Calculated properties

Li3ReH8 (space group Cm); r2SCAN shifted to the HSE06 gap; long-wavelength limit of the optical refractive index n∞: 1.91; optical dielectric constant: 3.66; n at 589 nm: 1.95; birefringence in the long-wavelength limit: 0.030; birefringence value (Δn) at λ = 589 nm: 0.033; Abbe's number: 31
Cu2Bi5Rb3S10 (space group Pnnm, No. 58); r2SCAN+rVV10; Bader volume averaged over Rb sites: 27.9 Å³; Bader volume averaged over Bi sites: 22.0 Å³; Bader volume averaged over Cu sites: 14.3 Å³; Bader volume averaged over S sites: 29.9 Å³
CsBa2ReO6 (space group R-3); r2SCAN; mean atoms-in-molecules (AIM) charge on Cs: 0.85 e; mean atoms-in-molecules (AIM) charge on Ba: 1.62 e; mean atoms-in-molecules (AIM) charge on Re: 3.12 e; mean atoms-in-molecules (AIM) charge on O: -1.20 e
IrRu11Ba20O48 (space group Pm, No. 6); HSE06; calculated band gap Eg: 1.53 eV